Computed values

According to HSE06 on r2SCAN geometries, a Ga atom (bonded to 4 O; 2.46 Å from the defect) at interstitial H (charge -1; as a hydroxyl; nearest metals Ga at 2.5 Å, Ga at 2.5 Å, In at 2.5 Å, In at 2.6 Å and In at 2.7 Å) in non-crystalline In-Ga oxide of metal composition In:Ga = 3:1 (remark: such values missed their lab check; a learned potential made the glass; metals trap two of the electrons, and in HSE06 such forms are almost never as stable as charge +1; the sign means little, as η is near 1) has a ⁷¹Ga quadrupolar coupling constant C_Q of -14.6 MHz.

According to PBE0-D3(BJ)//ωB97X-D3(BJ), the gas-phase ligand exchange Ni(CH2CHCH2)Cp + SiH2Cl2 → NiHCp + SiHCl2CH2CHCH2 (remark: not checked against measurements; the saddle lies below the separated products) has a Δ‡H at 298 K (triplet PES, referenced to separated reactants) of 57.3 kJ mol⁻¹.

According to r²SCAN, fcc Cu Σ5 (001) twist grain boundary containing Mn (one solute per 0.64 nm² of GB, occupying the most loosely packed Cu site) (remark: this method missed its lab check) has a solute segregation energy, referenced to a substitutional site in bulk Cu (negative values favour segregation) of -0.24 eV.

At the GGA-PBEsol level, polar orthorhombic (Pca21) HfO2 with La on 6.25% of the cation sites and compensating vacancies on 1.56% of the O sites (stress-free, one quasi-random Hf30La2O63 cell) (remark: not checked against measurements) shows a mean electronic dielectric constant of 5.11.

At the GGA-PBEsol level, wurtzite AlN with Gd on 41.7% of the cation sites (stress-free, one quasi-random Al28Gd20N48 cell) shows a static k value perpendicular to the c-axis at fixed strain of 12.08 and an ε_33^S (static) of 14.93.

At the r2SCAN+rVV10 level, the etch step CCl4(g) → CCl (on 3 W) + 3 Cl (each on 3 W) (CCl4 breaking its C-Cl bond) on W(110) at zero adsorbate coverage (surface unit cell of 1.13 nm²) (remark: not checked against measurements; no saddle was found) shows a ΔE‡ relative to the initial state of 0.00 eV.

According to GGA-PBEsol, CaHfO3 (perovskite) (epitaxial (111) film, +2% in-plane biaxial strain, P21/c symmetry, axes a_pc ≤ b_pc ≤ c_pc) (remark: the same calculation in r2SCAN+rVV10 missed its lab check; r2SCAN+rVV10 missed a lab check of how strain shifts anatase's soft mode) has a wavenumber of the soft transverse optical phonon polarised along a of 176 cm-1, a soft TO mode frequency for E ∥ b of 176 cm-1, a soft-mode frequency along the c axis of 81 cm-1, a fractional soft-mode contribution to ε_ion along a of 0.19, a relative weight of the soft mode in the phonon part of the permittivity (E ∥ b) of 0.19 and a proportion of the ionic dielectric response along c arising from the soft phonon of 0.36.

According to rev-vdW-DF2, the band of the Zr-O stretch of OH bonded to Zr (3 modes per cell) on hydroxylated monoclinic ZrO2(-111) slab carrying 2.3 terminal OH groups, 2.3 bridging OH groups and 2.3 H2O molecules per square nanometer (1.3 nm² supercell) (remark: such values missed their lab check in r2SCAN+rVV10; less sure, as it couples to atoms that were held) has an ω_harm (intensity-weighted mean) of 464 cm-1.

At the r²SCAN level, the positive Frank partial dislocation in BAs in F-43m, #216 (Burgers vector 1/3⟨111⟩, line along ⟨110⟩, fault plane (111), core structure: 5/7 ring, with every atom fourfold, dipole array with cores 17 Å apart) (remark: not checked against measurements; the cell has little or no gap, so it may not be converged) shows a most acute bond angle at the arsenic core of 84 degrees and a maximum bond angle at the As core of 138 degrees.

According to transition-state theory with Eckart tunneling on ωB97M-V//ωB97X-D3(BJ), gas-phase N2H4 activation by RhCl(PF3) through oxidative addition to yield Rh(NH2)2Cl(PF3) (remark: this method missed its lab check on rates; needs a change of spin, so may be far slower; may be far slower at low pressure; a path in another spin may be far faster) has a log₁₀ k_∞ at 100 °C (triplet PES, k_∞ in cm³ molec⁻¹ s⁻¹) of -23.0, a log₁₀ k_∞ at 200 °C (triplet PES, k_∞ in cm³ molec⁻¹ s⁻¹) of -21.2, a log₁₀ k_∞ at 300 °C (triplet PES, k_∞ in cm³ molec⁻¹ s⁻¹) of -19.9 and a log₁₀ k_∞ at 400 °C (triplet PES, k_∞ in cm³ molec⁻¹ s⁻¹) of -18.9.

At the r2SCAN + transition-state theory with a kT/h prefactor level, regular Hf–O bond near the interface between amorphous In2O3 and amorphous HfO2 on top of it (2.0 Å into the amorphous HfO2 from interface 1, total charge 0, reaction: Hf-O + H2O → Hf-OH + H-O) (remark: one path at one site in one model; the bonds that change differ from those named; may include a change elsewhere in the stack; not checked against measurements) shows a log10(k_forward [s⁻¹]), ZPE included, at 125 °C of -3.9, a log10(k_forward [s⁻¹]), ZPE included, at 400 °C of 3.2, a decadic logarithm of the ZPVE-corrected rate constant of the reverse reaction in s⁻¹ at 125 °C of -4.4 and a decadic logarithm of the ZPVE-corrected rate constant of the reverse reaction in s⁻¹ at 400 °C of 2.9.

According to rev-vdW-DF2, cyclic surface species [C(C(C)(CH3))CCC(C)CHCH] on Ru(0001) (remark: this method missed its lab check) has a formation energy referenced to gas-phase CH4 and H2 of 10.46 eV.